{"compound": "PbGe", "space_group": "F-43m", "system": "neutral H interstitial, 32-atom cell", "method": "AM05", "remark": "doubtful: the k-mesh, or the interpolation on it, may be too coarse", "density of states within about 0.4 eV of the Fermi energy [states/eV per atom]": 0.172}
{"compound": "MgCdZn4O6", "space_group": "P3m1, trigonal", "system": "substitutional N on the O site (NO) (site 3 of 6), 1 in 18", "method": "MACE-MPA-0+D3(BJ) (machine-learned potential)", "substitutional energy [eV]": 4.3}